Simulation summary

LAK run on SrAg2 in Imma, structure optimized with r2SCAN, axes chosen so that c > b > a finished: ρλ along the a axis at constant λ = 15.8 ×10⁻¹⁶ Ω m², ρ₀λ product along b (constant mean free path approximation) = 22.8 ×10⁻¹⁶ Ω m², product of bulk resistivity and electron mean free path for current along c, with constant mean free path = 19.1 ×10⁻¹⁶ Ω m², ρλ product (constant mean free path, from the direction-averaged conductivity) = 18.8 ×10⁻¹⁶ Ω m²
r2SCAN+rVV10 run on OSG (SiCOH) with a Si-CH2-Si to Si-O-Si ratio of 1:3 (Si32C16O48H32 cell), reaction Si-O + HBr → Si-Br + H-O of one molecule with one Si-O bond, at the TS for cleavage of one typical Si–O bond (length 1.62 Å, Si–O–Si angle 144°, Si center bound to 4 O, departing O to 2 Si) (remark: the glass is a bond-switching model; the attacked bond doesn't fully break) finished: imaginary frequency ν‡ with the rest of the glass network frozen = 235 cm^-1, distance of the departing oxygen atom from the attacked silicon atom = 1.92 Å, d(Si–Br) between the attacked atom and the Br from the molecule = 2.47 Å, interatomic distance between the reacting molecule's Br and the migrating H = 2.90 Å, distance between the leaving-group oxygen and the transferring hydrogen = 0.97 Å
r2SCAN with half a core hole run on non-crystalline In–Ga–Zn oxide with [In]:[Ga]:[Zn] = 3:1:1, mean spectrum of 8 random O atoms, quenched structure 4, no defects, broadening of 1 eV, energy axis shifted so the ZnO peak matches experiment (remark: not checked against measurements; a learned potential made the glass) finished: σ_peak (O K-edge absorption, 1st of 2 peaks) = 0.89 Mb, O K-edge absorption cross section at the 2nd of 2 peaks = 1.04 Mb
PBEsol ΔSCF on r2SCAN+rVV10 geometries run on a-HfO2 functionalized with OH at 6.7 groups/nm², S atom (in ClOS; bonded to O and Cl, and to O of the surface; accepting an H bond from O) of reacted SOCl2 (split into ClO2S (with O from the slab, on Hf) and Cl (on Hf)), surface coverage 0.84 nm⁻² (remark: its lab check passed, but had no case like this; one small patch, and a learned potential made the glass; other products may be lower; less sure, as electrons probably drifted into a level that the hole pulls down) finished: S 2p3/2 XPS binding energy referred to the vacuum level of the surface before adsorption and calibrated to a single measured peak = 171.16 eV